Calculated properties

r2SCAN+rVV10 gives a rearranged model of OH-containing a-InGaZnO4 with HF adsorbed at an areal density of 3.4 nm⁻² (1.16 nm² cell) (remark: a rebuilt layer, which a real surface needn't reach; from a provisional projection; one patch of a glass that a learned potential made) a mean ICOHP of the intact back bonds to O before the modification (surface Ga bonded to 1 F of the added atoms) of -6.07 eV and a mean ICOHP of the intact back bonds to O after the modification (surface Ga bonded to 1 F of the added atoms) of -5.49 eV.

PBE0-D3(BJ) predicts that gaseous GeMe(NH2)3 has a dipole moment of 1.16 D, a HOMO energy of -6.80 eV, a computed HOMO-LUMO gap of 6.35 eV, a zero-point energy of 301.5 kJ/mol, a standard entropy at 298 K of 379 J/(mol K) and a harmonic wavenumber of the strongest infrared band of 528 cm-1.

rev-vdW-DF2//r2SCAN+rVV10 predicts that H2O adsorbed on a full inhibitor layer of 3-hexyne (bound by hexyne → C6H9* + ½ H2; 3.2 per nm²) on bare Ru(0001) slab (1.57 nm² cell) (remark: r2SCAN+rVV10 missed its lab check on layers' densities and losses) has a molecular adsorption energy (negative if bound) of -0.22 eV.

a mean-field microkinetic model on RPBE//rev-vdW-DF2 (worse than guessing on published processes) gives thermal ALD of molybdenum films on Mo(110) from MoI4, with O2 as the second reactant (doses: 10 Pa for 2 s then 100 Pa for 10 s, with 5 s purges) (remark: this model missed its lab check; saturation is unsure, as dense layers rebuild the surface; no growth of Mo, with solid Mo4O11 favoured; that may be false, as this functional puts deposition too far uphill) a net Mo growth per cycle (100 °C) of 0.00 atoms/nm², a net Mo growth per cycle (200 °C) of 0.00 atoms/nm², a net Mo growth per cycle (300 °C) of 0.00 atoms/nm² and a net Mo growth per cycle (400 °C) of 0.00 atoms/nm².

DFT (PBEsol) gives polar orthorhombic (Pca21) ZrO2 with Gd on 12.5% of the cation sites and compensating vacancies on 3.12% of the O sites (stress-free, one quasi-random Zr28Gd4O62 cell) (remark: a more distorted form of the stress-free polar phase is lower) a mean static permittivity (at fixed strain) of 27.7, a static permittivity along the long axis a (at fixed strain) of 22.0, a static permittivity along b (at fixed strain) of 27.9 and a static permittivity along the polar axis c (at fixed strain) of 33.3.

r2SCAN+rVV10 predicts that tricarbonyl(trimethylenemethane)ruthenium adsorbed on a full inhibitor layer of bis(dimethylamino)dimethylsilane (bound by SiMe2(NMe2)2 + H* → SiC4H12N* + C2H7N; 1.9 per nm²) on disordered RuO2 layer on Ru(0001), with 3.8 OH per nm² (a model of ruthenium's native oxide) (1.57 nm² cell) (remark: not checked against measurements; one patch of a glass that a learned potential made) has a molecular adsorption energy (negative if bound) of -0.66 eV.

TASK on r2SCAN geometries predicts that InAs (F-43m) with Zn on 3.7% of the In sites (6.6×10²⁰ cm⁻³) (periodic array of neutral dopants, at the undoped r2SCAN+rVV10 lattice, no spin-orbit coupling) (remark: the same calculation in HSE06 missed its lab check) has a rise of the absorption edge (undoped host with as many holes in rigid bands) of 0.403 eV, an optical effective mass (undoped host with as many holes in rigid bands) of 0.464 m_e and a unscreened plasma energy (undoped host with as many holes in rigid bands) of 1.40 eV.

r2SCAN + T-matrix and Boltzmann transport predicts that Hf on Sn's site in rutile SnO2 [P42/mnm] (neutral, 1e20 defects/cm³, 300 K, relaxation-time approximation) (remark: this method missed its lab check) has a phonon frequency (below which 50% of the heat is carried) of 2.9 THz and a phonon mean free path (below which 50% of the heat is carried) of 66 nm.